{"formula": "Y5Mo2O12", "sg": "C2/m", "xc": "r2SCAN", "E_f [eV/atom]": -3.35}
{"formula": "Na2Ag2Zn15 intermetallic", "sg": "R-3m", "case": "neutral Zn-site vacancy (V(Zn))", "xc": "r2SCAN", "vacancy-induced Δμ_tot [μB]": 0.00}
{"formula": "GaGeSe", "sg": "R-3m", "xc": "r²SCANh", "calculated min. direct gap [eV]": 1.24, "density [g/cm³]": 4.95, "signed distance to the hull of all other phases (positive above) [meV/atom]": 7}
{"formula": "aluminum tin oxide (Al2SnO5)", "sg": "Cmcm", "xc": "PBE0", "calculated electronic band gap [eV]": 5.94}
{"formula": "Tl2Se2S", "sg": "Cmc21", "xc": "r²SCAN+rVV10", "cell volume per atom [Å^3/atom]": 28.3}
{"formula": "Fe2Co3 intermetallic", "sg": "I4/mmm", "xc": "r2SCAN", "shear modulus μ [GPa]": 122, "Young modulus [GPa]": 304}
{"formula": "AgH2As3O9", "sg": "P-1", "xc": "r²SCAN+rVV10", "magnetic moment per atom [μB/atom]": 0.00}
{"formula": "yttrium scandium vanadium oxide (YScV2O8)", "sg": "I-4m2", "xc": "r2SCAN", "cell volume per atom [Å^3/atom]": 12.5}
{"formula": "grossite monocalcium dialuminate", "xc": "HSE06 with spin-orbit coupling where it matters, over all directions", "conduction-band effective mass [m0]": 0.44}
{"formula": "Y13Co2 intermetallic", "sg": "C2/m", "xc": "r2SCAN", "magnetic moment per atom [μB/atom]": 0.00}
{"formula": "NaNi4Zn8 intermetallic", "sg": "I4/mmm", "xc": "r2SCAN", "cell volume per atom [Å^3/atom]": 13.7}
{"formula": "La2Pd4Zn5 intermetallic", "sg": "Fmmm", "case": "(102)-oriented surface", "xc": "RPBE", "electron work function [eV]": 3.63}
{"formula": "sodium iron titanium oxide (NaFeTi3O8)", "sg": "Cm", "xc": "r²SCAN+U", "largest atom-resolved magnetic moment [μB]": 3.88, "saturation magnetization [T]": 0.00, "FM stabilisation energy against the most favourable competing order [meV per magnetic atom]": -94}
{"formula": "cubic perovskite barium manganese trioxide", "xc": "r²SCAN+U", "shear modulus μ [GPa]": 119, "Young modulus [GPa]": 290}
{"formula": "BaCo2In9 intermetallic", "sg": "P6/mmm", "xc": "r²SCAN+rVV10", "shear modulus μ [GPa]": 39, "Young modulus [GPa]": 98}
{"formula": "Co23Rh24PtAs24", "sg": "Pm", "xc": "r2SCAN", "remark": "the magnetic order is undecided", "largest atom-resolved magnetic moment [μB]": 0.97, "saturation magnetization [T]": 0.24, "magnitude of the spin polarisation P at the Fermi energy [%]": 50, "FM stabilisation energy against the most favourable competing order [meV per magnetic atom]": 3}
{"formula": "caesium hexachlorogermanate (Cs2GeCl6)", "sg": "Fm-3m", "case": "neutral Ge-site vacancy (V(Ge)), Ge-rich growth conditions", "xc": "r2SCAN", "formation energy E_f [eV]": 5.80}
{"formula": "YFe4Al8 intermetallic", "sg": "I4/mmm", "case": "(100)-oriented surface", "xc": "r2SCAN", "remark": "on the YAl4 side of (100), nearest to Al and Y, at a higher saddle than the lowest, with the bond at 1.45 Å", "r²SCAN transition state energy for dissociative chemisorption of H2O [eV]": -0.02}
{"formula": "Cs12CrIr3F28", "sg": "Immm", "xc": "r2SCAN", "calculated electronic band gap [eV]": 0.07}
{"formula": "ErPdPb intermetallic", "sg": "P-62m", "xc": "r2SCAN", "K_0 [GPa]": 96}
{"formula": "lanthanum manganese zinc germanide (La2Mn3ZnGe4)", "sg": "P-4m2", "xc": "r2SCAN", "K_0 [GPa]": 80}
{"formula": "tricalcium uranate (Ca3UO6)", "sg": "R-3", "xc": "r2SCAN", "density [g/cm³]": 4.95, "signed distance to the hull of all other phases (positive above) [meV/atom]": -44, "E_coh [eV/atom]": 6.30}
{"formula": "ScCd3", "sg": "P63/mmc", "case": "(10-10) surface", "xc": "r²SCAN+rVV10", "E_surf [J/m²]": 1.01}
{"formula": "Ca3Ga3Ge2TaO14", "sg": "P321", "xc": "HSE06", "cell volume per atom [Å^3/atom]": 12.8}
{"formula": "Sc2S", "sg": "P4/nmm", "xc": "r²SCAN+rVV10", "E_f [eV/atom]": -1.42}
{"formula": "zirconium platinum silicide (Zr2PtSi2)", "sg": "C2/m", "xc": "r2SCAN", "E_f [eV/atom]": -1.09}
{"formula": "Ag18Bi5WSe18", "sg": "P1", "xc": "r2SCAN", "largest atom-resolved magnetic moment [μB]": 1.60, "saturation magnetization [T]": 0.00, "FM stabilisation energy against the most favourable competing order [meV per magnetic atom]": -21}
{"formula": "ordered Gd3Ta0.75Nb0.25O7", "sg": "C2/m", "xc": "r2SCAN", "density [g/cm³]": 8.29, "signed distance to the hull of all other phases (positive above) [meV/atom]": 15, "E_coh [eV/atom]": 7.19}
{"formula": "Ta5Ge3B", "sg": "P63/mcm", "case": "(0001)-oriented surface", "xc": "r2SCAN", "electron work function [eV]": 3.72}
{"formula": "Sr16Co7CrNb8O48", "sg": "C2/m", "xc": "r²SCAN+U", "K_0 [GPa]": 167}
{"formula": "cadmium zinc sulfide (CdZn2S3)", "sg": "Cc", "case": "wavelength: 400", "xc": "HSE06 with independent particles, at long wavelengths", "n(0) (HSE06, IPA)": 2.23, "static birefringence Δn (HSE06, IPA)": 0.011}
{"formula": "Mn2Fe3Al4 intermetallic", "sg": "P-3m1", "case": "(11-20)-oriented surface", "xc": "r2SCAN", "E_surf [J/m²]": 1.77}